{"formula": "bare (-111) surface of monoclinic ZrO2", "case": "surface Zr atom (bonded to 6 O, and to O of the adsorbate; 1.1 Å below the adsorbate-free surface's top heavy atom; one of 3 alike) beside reacted Ti(OiPr)4 (split into C9H21O3Ti (on O and Zr) and C3H7O (on Zr)), θ = 0.56 nm⁻²", "xc": "r2SCAN ΔSCF on r2SCAN+rVV10 geometries", "remark": "its lab check passed, but had no case like this; its calibration, in a metal, may not carry over; other products may be lower; less sure for a transition metal in a compound", "core-level Zr 3d5/2 binding energy (from the vacuum level of the adsorbate-free surface, calibrated to one measured line) [eV]": 186.69}